formula & symmetry & system & method & remark & result & experiment \\
\hline
InScO2 & R-3m, #166 & - & r²SCAN & - & formation energy -2.7 eV/atom & - \\
MnBa3O5 & I4/mcm, #140 & - & r²SCAN & - & largest atomic moment 2.22 μB; magnetisation 0.00 T; lead of parallel spins over the best other order -5 meV per magnetic atom & - \\
LiScTe2 & R-3m & - & r²SCAN+rVV10 & - & calculated band gap 0.8 eV & - \\
Li3Sr3Nd3Mg17Zn3 & R3m & - & r²SCAN & - & volume 25 Å³/atom & - \\
ScPd2LiTe2 (100) & P-4m2, #115 & - & r²SCAN+rVV10 & may be polar & surface energy 1.0 J/m2 & - \\
Al2Fe3O2N & I-4m2, #119 & - & r²SCAN & the magnetic order is undecided & largest atomic moment 3.12 μB; magnetisation 1.14 T; size of the spin polarisation at Fermi level 61 %; lead of parallel spins over the best other order 0.0 meV per magnetic atom & - \\
SnO2 & Pbcn, #60 & - & evGW0 from r²SCAN & - & least direct gap by evGW0 3.69 eV & SnO2 (tetragonal, P42/mnm): band gap 3.6 eV \\
Cr2Li2O7 & C2/c, #15 & F(O) & the study of a defect in HSE06 (on r²SCAN's structures) & - & defect's deepest level by HSE06, from the nearer band edge 1.62 eV; dopant donor level below the conduction-band bottom, by HSE06 2.19 eV & - \\